{"compound": "clean Mo(110) compared with amorphous SiO₂ with an OH density of 4.1 nm⁻²", "system": "initial uptake of HfCl4 after the inhibitor butylphosphonic acid (100 Pa; a layer with a one-molecule gap in each cell wherever it stays), under 10 Pa of precursor", "method": "transition-state theory on optB88-vdW//r2SCAN+rVV10 (no better than guessing on published processes)", "remark": "r2SCAN+rVV10 missed its lab check on sticking probabilities; first steps on ideal surfaces, not a film's selectivity; one patch of a glass that a learned potential made; the limits are for a further step that takes 1 s or no time; the slab has a lower form; this approach missed its lab check on selectivity; uptake on Mo(110) is rough; uptake on SiO2 may be too high", "lower bound on the orders of magnitude by which uptake is faster on Mo(110) than on SiO₂ at 150 °C": -27.5, "lower bound on the orders of magnitude by which uptake is faster on Mo(110) than on SiO₂ at 250 °C": -23.0, "log10(uptake rate on Mo(110) / uptake rate on SiO₂) at 150 °C, upper limit": -22.2, "log10(uptake rate on Mo(110) / uptake rate on SiO₂) at 250 °C, upper limit": -18.8}